Computed values

| compound | symmetry | method | result |
|---|---|---|---|
| La2RuAl3 | R-3m, #166 | DFT (r2SCAN) | states at the Fermi level per eV per atom of its element (La 5d) 0.62; states at the Fermi level per eV per atom of its element (La 4f) 0.11; states at the Fermi level per eV per atom of its element (Ru 4d) 1.15; states at the Fermi level per eV per atom of its element (Al 3p) 0.33 |
| Ac2MgSnS6 | P2_1/c, #14 | DFT (r2SCAN) | nearest neighbours (Sn–S) 2.53 Å; nearest neighbours (Mg–S) 2.54 Å; nearest neighbours (Ac–S) 2.99 Å |
| Co3Mn3V2O16 | P1, #1 | hybrid DFT (HSE06) | sizes of the largest moments within atomic spheres (Mn) 2.64 μB; sizes of the largest moments within atomic spheres (Co) 1.12 μB; sizes of the largest moments within atomic spheres (O) 0.13 μB |
| Zr5Pd9P7 | Amm2, #38 | DFT (r2SCAN) | plasma frequency 1.44 eV; rms Fermi velocity 2.08 ×10⁵ m/s; resistivity times mean free path 55.1 ×10⁻¹⁶ Ω m²; lowest plasma frequency 1.10 eV; highest plasma frequency 1.64 eV; resistivity times mean free path along best axis 43.6 ×10⁻¹⁶ Ω m² |
| Ba3Mg2Ag2Au4 | P-3m1, #164 | DFT (r2SCAN) | resistivity times mean free path along worst axis 52.6 ×10⁻¹⁶ Ω m² |
| CuPdO3 | Cmmm, #65 | hybrid DFT (HSE06) | calculated least direct gap 1.41 eV |
| LuVF6 | C2/m, #12 | r2SCAN+U | electrons per atom (filled shells, F 2p) 5.6; band centre from the valence band top (filled shells, F 2p) -4.78 eV |
| LaZn2Sb2 | Cmcm | DFT (r2SCAN) | interband ε2 (0.5 eV) 42; interband ε2 (0.75 eV) 32; interband ε2 (1 eV) 21; interband ε2 (1.25 eV) 17; interband ε2 (1.5 eV) 18; interband ε2 (2 eV) 26 |
| Zr2Ru | I4/mmm, #139 | DFT (r2SCAN) | permittivity at 633 nm (ε1) 11; permittivity at 633 nm (ε2) 25 |
| Ca3SnSi2O9 | P21/c | DFT (r2SCAN) | field gradient Vzz (Sn) 9.22 ×10²¹ V/m²; field gradient's asymmetry (Sn) 0.88 |
| NiSnF6·6H2O | R-3, #148 | r2SCAN+U+rVV10 | magnetic moment 0.08 μB per atom |
| C11H14AuCl4NOS | P-1, #2 | r2SCAN+rVV10 | nearest neighbours (N–H) 1.05 Å; nearest neighbours (H–C) 1.08 Å; nearest neighbours (N–C) 1.32 Å; nearest neighbours (C–C) 1.38 Å; nearest neighbours (C–O) 1.45 Å; nearest neighbours (C–S) 1.69 Å |
| Y2MgIn9 | P4/mmm, #123 | DFT (r2SCAN) | bulk modulus 55 GPa |
| Sr2Au4In3 | Cmce | DFT (r2SCAN) | mean Bader charge (Sr) 1.43 e; mean Bader charge (Au) -1.02 e; mean Bader charge (In) 0.41 e |
| Sc8Se3S4 | C2/m, #12 | DFT (r2SCAN) | elastic constant (C46) 1.2 GPa |
| cubic CsSnBr3 | - | r2SCAN+rVV10 shifted to the HSE06 gap | refractive index at long wavelengths 2.55; electronic permittivity 6.52; refractive index at 589 nm 2.70; onset of direct absorption at 1 per μm 0.72 eV; calculated onset above band gap 0.04 eV; onset of direct absorption at 10 per μm 1.86 eV |
| Y7Te | Cmcm | DFT (r2SCAN) | mean Bader basin volume (Y) 30.6 Å³; mean Bader basin volume (Te) 39.8 Å³ |
| ordered Mg0.2Cd0.8O | I-4, #82 | DFT (r2SCAN) | hole mass (in the ab plane) 2.3 m_e; hole mass (along c) 2.3 m_e |
| La5IrGe2N | Cmc2_1, #36 | DFT (r2SCAN) | formation energy -1.02 eV per atom |
| Mg6AgAu5 | Cmmm, #65 | DFT (r2SCAN) | permittivity at 633 nm (ε1) -30; permittivity at 633 nm (ε2) 15 |
| Mg3Pd | P63cm | DFT (r2SCAN) | mean Bader basin volume (Mg) 8.0 Å³; mean Bader basin volume (Pd) 52.8 Å³ |
| TlBr3 | R-3 | r2SCAN+rVV10 | volume 32.0 Å³ per atom |
| InNb4O5F | P4/mmm, #123 | DFT (r2SCAN) | plasma frequency 2.54 eV; rms Fermi velocity 4.32 ×10⁵ m/s; resistivity times mean free path 36.0 ×10⁻¹⁶ Ω m²; lowest plasma frequency 0.77 eV; highest plasma frequency 3.06 eV; resistivity times mean free path along best axis 25.1 ×10⁻¹⁶ Ω m² |
| Y2MgCoC | P4/mmm, #123 | DFT (r2SCAN) | volume 19.1 Å³ per atom |